DFT results

## Rb4RuO4 (C2/m)
DFT-HSE06 results
calculated E_gap: 1.95 eV